Calculated properties

[PBE0-D3(BJ)//ωB97X-D3(BJ)] gas-phase DI process e⁻ + Ge(SiH3)2 → 2e⁻ + Ge(SiH3)⁺ + SiH3 (remark: not checked against measurements): thermodynamic threshold (T = 0 K) = 10.03 eV
[PBE0-D3(BJ) on r2SCAN+rVV10 geometries] a-Si:H supercell of composition H12Si108 (hydrogen atomic fraction 10%), one H2 molecule, lowest-energy interstitial site of one cell, centre 2.51 Å from the nearest pristine host atom, shortest nonbonded contact H···H 2.24 Å (remark: not checked against measurements; a learned potential made the glass; bonds of the glass change): ΔE_sol (free gas → dissolved state, negative if exothermic) = 0.24 eV